First-principles data

Ca4PtN (space group C2/c, no. 15) / DFT-r2SCAN / elastic constant (C44) 21.4 GPa / elastic constant (C55) 35.1 GPa / elastic constant (C66) 19.2 GPa / elastic constant (C15) 3.1 GPa / elastic constant (C25) 5.1 GPa / elastic constant (C35) -5.4 GPa
ScZr2P (space group Cmcm, no. 63) / DFT-r2SCAN / elastic constant (C11) 177 GPa / elastic constant (C12) 56.9 GPa / elastic constant (C13) 94.1 GPa / elastic constant (C22) 140 GPa / elastic constant (C23) 71.2 GPa / elastic constant (C33) 184 GPa
BiSbS3 (space group Pnma, no. 62) / r2SCAN+rVV10 / elastic constant (C44) 34.7 GPa / elastic constant (C55) 19.2 GPa / elastic constant (C66) 8.7 GPa
C8H16Cu4I4S4 (space group P4/n) / r2SCAN+rVV10 / elastic constant (C11) 27.2 GPa / elastic constant (C12) 11.5 GPa / elastic constant (C13) 6.7 GPa / elastic constant (C33) 28.5 GPa / elastic constant (C44) 6.7 GPa / elastic constant (C66) 17.5 GPa
Cu4TeSe2S (space group I-4) / DFT-r2SCAN / elastic constant (C11) 85.4 GPa / elastic constant (C12) 73.4 GPa / elastic constant (C13) 71.2 GPa / elastic constant (C33) 90.0 GPa / elastic constant (C44) 20.2 GPa / elastic constant (C66) 22.4 GPa
Sr2BN2I (space group P21/m, no. 11) / DFT-r2SCAN / elastic constant (C44) 11.1 GPa / elastic constant (C55) 16.0 GPa / elastic constant (C66) 16.4 GPa / elastic constant (C15) 4.6 GPa / elastic constant (C25) 4.4 GPa / elastic constant (C35) 3.0 GPa
Sc3ZrZn8 (space group P3m1) / DFT-r2SCAN / elastic constant (C11) 181 GPa / elastic constant (C12) 54.3 GPa / elastic constant (C13) 53.2 GPa / elastic constant (C33) 175 GPa / elastic constant (C44) 60.7 GPa / elastic constant (C14) -1.8 GPa
YZrBi (space group P4/nmm, no. 129) / r2SCAN+rVV10 / elastic constant (C11) 111 GPa / elastic constant (C12) 75.3 GPa / elastic constant (C13) 54.9 GPa / elastic constant (C33) 132 GPa / elastic constant (C44) 41.1 GPa / elastic constant (C66) 74.4 GPa